Simulation summary

crystal, symmetry, theory, reflectance (450 nm) [%], reflectance (550 nm) [%], reflectance (633 nm) [%], reflectance (650 nm) [%]
Ca3Rh2Sb3, Cmcm, r2SCAN, 36, 42, 46, 47
CsCl-type CdPr, -, r2SCAN, 48, 53, 55, 55
ScSi3, Cmcm, r2SCAN, 56, 60, 60, 60
Mg4Zn2Ga5, P2/m, r2SCAN, 80, 86, 86, 86
K2Po5, C2/m, r2SCAN+rVV10, 48, 46, 45, 45
MnP-type MoAs, -, r2SCAN, 50, 44, 51, 52
Mn3CrW2, R-3m, r2SCAN, 58, 58, 60, 59
Zr3N2, P-3m1, r2SCAN, 52, 64, 54, 53
AlZnPt2Y, I-4m2, r2SCAN, 38, 61, 71, 70
Ni5GeTe2, I4/mmm, r2SCAN+rVV10, 51, 62, 64, 64
Zr5Pb3S, P63/mcm, r2SCAN, 45, 46, 48, 48
GaCu2Y2, C2/c, r2SCAN, 43, 62, 65, 65
Ta4LaN6, Cmcm, r2SCAN, 35, 54, 60, 61
AuNiYSi2, I-4m2, r2SCAN, 45, 42, 43, 44
Ni6GeSb, Pmm2, r2SCAN, 43, 53, 58, 60
Zr2TiNi2, Immm, r2SCAN, 52, 56, 64, 64
ordered MgIn0.5Ga4.5, P4/mmm, r2SCAN, 90, 90, 90, 90
TaNiPd2, Pmmn, r2SCAN, 55, 56, 57, 57
ScMgIrPd, P4mm, r2SCAN, 43, 61, 66, 67
Na2Au3Si2, C2/m, r2SCAN, 48, 48, 50, 50
L12 SnPd3, -, r2SCAN, 63, 68, 70, 69
Al3Ta, I4/mmm, r2SCAN, 52, 50, 54, 56
Pt4BaB, P6/mmm, r2SCAN, 47, 54, 53, 53
AlRh4Mg2Ge, P4/mmm, r2SCAN, 49, 50, 52, 53